Computed values

Compound & Symmetry & Theory & States at the Fermi level per eV per atom of its element (Cr 3d) & States at the Fermi level per eV per atom of its element (Co 3d) & States at the Fermi level per eV per atom of its element (Ni 3d) \\
\hline
Ni$_4$Co$_3$Cr & I4/mmm, #139 & DFT (r2SCAN) & 1.19 & 0.87 & 0.42 \\